First-principles data

According to HSE06, monoclinic SnCdCu2Se3S in Cm has a lattice contribution to the a-axis thermal conductivity at 300 K (HSE06 + BTE) of 5.38 W m⁻¹ K⁻¹, a BTE-calculated LTC along the b axis at 300 K using HSE06 of 4.93 W m⁻¹ K⁻¹, a κL along c at 300 K (HSE06, phonon BTE) of 5.08 W m⁻¹ K⁻¹, a HSE06 BTE mean free path Λ50 at 50% thermal conductivity accumulation at 300 K of 252.9 nm, an isotropic average of κl at 300 K in the absence of isotopic disorder (HSE06 Boltzmann transport calculation) of 5.02 W m⁻¹ K⁻¹ and a fractional four-phonon scattering rate Γ4/Γ_tot of heat-carrying phonons at 300 K from the HSE06 Boltzmann transport equation (BTE) of 17.2 %.

At the r2SCAN level, tetragonal Nb5Si3 in I4/mcm shows a shear modulus μ of 135 GPa and a Young's modulus of 332 GPa. Measurements on Nb5Si3 (I4/mcm) find a Young's modulus of 330 GPa.

According to r2SCAN+rVV10, trigonal In4Sc2O9 in P-3c1 has a ΔHf of -2.5 eV/atom.

At the r2SCAN level, orthorhombic CdSr2As2 in Cmc21 shows a ΔHf of -1.2 eV/atom.

According to r2SCAN, Gd2W3O12 in Pbcn has a wavenumber of the softest optical phonon of 27 cm⁻¹.

According to a fit to the RPA's screening (on r2SCAN's bands), BaHf(BO3)2 in R-3c has an inverse range of the dielectric screening of 1.40 Å⁻¹.

At the r2SCAN level, BaSrLuBiO6 in P21 (temperature: 300) shows a c-axis lattice thermal conductivity at 300 K from the Boltzmann transport equation with r2SCAN of 2.60 W m⁻¹ K⁻¹.

At the r2SCAN level, a (015)-oriented surface of orthorhombic Nb3B4 in Immm shows a work function of 4.5 eV. Experiment gives Nb3B4 (Immm) a work function of 3.89 eV (298 K).

According to DD-RSH-CAM with spin-orbit coupling, LaSiBO5 in P3121 has a calculated energy band gap of 9.0 eV.

According to r2SCAN, orthorhombic Fe2ThSiC in Cmcm has a calculated energy band gap of 0.0 eV.

At the r2SCAN level, a (211)-oriented surface of tetragonal Zr2HfSi2 in P4/mbm shows a work function of 3.8 eV.

According to r2SCAN, orthorhombic ZnPtSrBa in Amm2 has a mean atomic volume of 31 Å3/atom.